When one Ne atom in amorphous phase of Al2O3 (passing through the bottleneck of one cell (ring of 5 Al and 5 O), centred 1.82 Å from the nearest atom of the undeformed glass, tightest contact Ne to Al at 2.01 Å) is calculated with PBE0-D3(BJ) on r2SCAN+rVV10 geometries (remark: not checked against measurements; a learned potential made the glass), the activation energy for permeation, from the gas phase to the top of the easiest path through the glass is 2.70 eV and the diffusion barrier (highest point on the lowest-barrier path through the glass, relative to the lowest-energy site) is 2.48 eV.

When a Ga atom (bonded to 4 O; 4.00 Å from the defect) at an O vacancy holding one H (charge +1; as H on metal; the missing O was bonded to 3 In; nearest metals In at 2.0 Å, In at 2.2 Å, In at 2.3 Å, Ga at 3.2 Å and Zn at 3.6 Å) in a-InGaZnO4 (low density, 4.75 g/cc) is calculated with DFT (r2SCAN) (remark: such values missed their lab check; a learned potential made the glass), the ⁷¹Ga quadrupole coupling C_Q (eQV_zz/h) is 11.3 MHz and the ηQ is 0.65.

We ran RPBE on interstitial F at the Σ5 (210)[001] symmetric tilt grain boundary in fluorite NiSi2 (one solute atom per 1.30 nm²) (remark: not checked against measurements; the cut leaves faces that lie above the crystal's plain ones) and found that its free-surface minus interface segregation energy per solute atom (Rice-Wang, negative = embrittling), with the solute at its as-cleaved surface site is -1.61 eV.

When the reaction O-[C4H12NSi]* + Hf(MeCp)2Me2 → O-Hf(MeCp)2Me* + [C4H12NSi]Me (Hf(MeCp)2Me2 = dimethylbis(methylcyclopentadienyl)hafnium) at a full inhibitor layer of bis(dimethylamino)dimethylsilane (bound by SiMe2(NMe2)2 + H* → SiC4H12N* + C2H7N; 1.7 per nm²), less one molecule per cell, on a-HfO2 with a surface OH coverage of 6.7 per nm² (surface cell area 1.19 nm², p = 10 Pa) is calculated with transition-state theory on rev-vdW-DF2//r2SCAN+rVV10 (remark: not checked against measurements; an unconfirmed saddle; one patch of a glass that a learned potential made; other bonds change too; with estimated vibrations), the log10 of the net turnover frequency in s⁻¹ at 150 °C, neglecting competing reactions is -24.5, the log10 of the net turnover frequency in s⁻¹ at 250 °C, neglecting competing reactions is -20.4 and the log10 of the net turnover frequency in s⁻¹ at 350 °C, neglecting competing reactions is -17.6.

When a surface Si atom (bonded to 4 N, and to N of the adsorbate; 1.7 Å below the adsorbate-free surface's top heavy atom) beside intact adsorbed NH3 on amorphous Si3N4 with 4.3 NH2 and 4.3 NH per nm² (coverage 0.86 per nm²) is calculated with r2SCAN ΔSCF on r2SCAN+rVV10 geometries (remark: its lab check passed, but had no case like this; one small patch, and a learned potential made the glass; the surface is metastable, as it has a lower form), the Si 2p3/2 binding energy (referenced to the vacuum level of the adsorbate-free surface, calibrated to one measured line) is 105.50 eV, the Si 2p3/2 CLS relative to the substrate component is 0.27 eV, the initial-state term of ΔEB(Si 2p3/2) relative to the substrate line is 0.24 eV and the final-state component of the Si 2p3/2 CLS (referenced to the substrate line) is 0.03 eV.

We ran optB88-vdW//rev-vdW-DF2 on the reaction cyclo[C(CH2CH3)CH2CH2CHCH]* → EtCpH* + H* on Ru(0001) (EtCpH: 1-ethylcyclopentadiene) (remark: not checked against measurements) and found that its reaction energy for separately adsorbed reactants and products is -0.34 eV.

We ran r2SCAN + transition-state theory with a kT/h prefactor on silicon dangling bond with two N neighbors and one O neighbor, near the interface between Si(001) and Si2N2O (3.4 Å into the amorphous Si2N2O from interface 2, total charge 0, reaction: Si-F + H2O → Si-OH + HF) (remark: one path at one site in one model; not checked against measurements) and found that its decadic logarithm of the forward rate constant in 1/s, corrected for zero-point energy, at 125 °C is -4.8 and its decadic logarithm of the forward rate constant in 1/s, corrected for zero-point energy, at 400 °C is 2.6.

When a vacuum-separated Hf0.5Zr0.5O2 (110) slab containing 6 cation planes and constructed from the tetragonal structure (space group P42/nmc) (indexed with a = 3.6 Å, b = 3.6 Å, c = 5.2 Å, Hf and Zr on alternating planes, each surface with 2 added O in peroxide form per 26 Å²) is calculated with r2SCAN+rVV10 (remark: not checked against measurements; it may have no barrier to the lower form; only metastable), the effective coordination number (ECN) in cation layer 1 from the surface, top and bottom averaged is 6.4, the effective coordination number (ECN) in cation layer 2 from the surface, top and bottom averaged is 6.8 and the effective coordination number (ECN) in cation layer 3 from the surface, top and bottom averaged is 6.6.

We ran transition-state theory on r2SCAN+rVV10 (no better than guessing on published processes) on the initial uptake of MoCl5 after the inhibitor butanal (100 Pa; a layer with a one-molecule gap in each cell wherever it stays) on bare molybdenum(110) versus amorphous HfO2, OH coverage 6.7 nm⁻² (precursor partial pressure 10 Pa) (remark: this method missed its lab check on sticking probabilities; first steps on ideal surfaces, not a film's selectivity; one patch of a glass that a learned potential made; the limits are for a further step that takes 1 s or no time; this approach missed its lab check on selectivity; uptake on HfO2 is rough; uptake on Mo(110) is rough) and found that its lower bound on log10 of the ratio of uptake rates, Mo(110) to HfO2, at 550 °C is -1.4 and its upper limit of log10 of the uptake rate on Mo(110) over that on HfO2 at 550 °C is 0.0.

We ran DFT (PBEsol) on a cluster of 6 Sn atoms on the bare TiN(100) surface (unreacted with the surface) (remark: the same calculation in r2SCAN+rVV10 missed its lab check; a larger cell may hold a lower, longer shape) and found that its energy of the heaped or upright form less the flat-lying form is -0.06 eV.

When acac loss from adsorbed SiH3OC(CH3)(CHC(CH3)(O)), giving acac* + SiH3*, on Ni/Si-terminated NiSi(111) (acac: acetylacetonate) is calculated with rev-vdW-DF2, the TS O···Si distance (bond cleavage) is 2.18 Å, the magnitude of the imaginary frequency at the transition state in the rigid-slab approximation is 440 1/cm, the net Bader charge on the adsorbate in the activated complex is -1.91 e and the E_ZPE(TS) − E_ZPE(IS) is -0.06 eV.

When the electron-induced dipolar dissociation of gaseous InHBr into H⁻ and InBr⁺ is calculated with PBE0-D3(BJ)//ωB97X-D3(BJ) (remark: not checked against measurements), the Eth (thermochemical, 0 K) is 9.37 eV.

When an O atom (bonded to 3 In; 3.42 Å from the defect) at an O vacancy (charge +2; the missing O was bonded to 2 In and 2 Zn; nearest metals In at 2.4 Å, Zn at 2.5 Å, Zn at 2.5 Å, In at 2.7 Å and Zn at 3.0 Å) in amorphous indium gallium zinc oxide with an atomic ratio of In:Ga:Zn = 5:1:3 is calculated with DFT (r2SCAN) (remark: such values missed their lab check; a learned potential made the glass; the sign means little, as η is near 1), the C_Q(¹⁷O) is 4.09 MHz and the ηQ is 0.90.

When one N atom replacing one O atom in amorphous In-Ga-Zn oxide (In:Ga:Zn atomic ratio 3:1:1) (original O coordination: 1 Ga at 1.86 Å, 1 Zn at 2.06 Å, 2 In at 2.34 and 2.48 Å, electron chemical potential at the CBM, referred to half a molecule each of N2 and O2) is calculated with DFT (r2SCAN) (remark: a learned potential made the glass; not checked against measurements, and a related check on crystals missed; a single hole may be bound too weakly; one site in one model), the formation energy in charge state 0 is 4.57 eV.

We ran transition-state theory on ωB97M-V//r2SCAN+rVV10 on the reaction C4H12NSi* + H2O → C4H13NOSi + H* at a full inhibitor layer of bis(dimethylamino)dimethylsilane (bound by SiMe2(NMe2)2 + H* → SiC4H12N* + C2H7N; 2.1 per nm²) on a-SiO2 with a surface OH coverage of 4.1 per nm² (surface cell area 1.45 nm², p = 10 Pa) (remark: r2SCAN+rVV10 missed its lab check on layers' densities and losses; one patch of a glass that a learned potential made; the loss may only thin the layer; the slab has a lower form) and found that its log10 of the net turnover frequency in s⁻¹ at 150 °C, neglecting competing reactions is -12.5, its log10 of the net turnover frequency in s⁻¹ at 250 °C, neglecting competing reactions is -10.2, its log10 of the net turnover frequency in s⁻¹ at 350 °C, neglecting competing reactions is -8.6 and its log10 of the net turnover frequency in s⁻¹ at 450 °C, neglecting competing reactions is -7.4.

We ran r2SCAN with HSE06 band edges on a silver substitutional on copper in cuprite (cuprous oxide) and found that its only stable charge state is 0.00 e.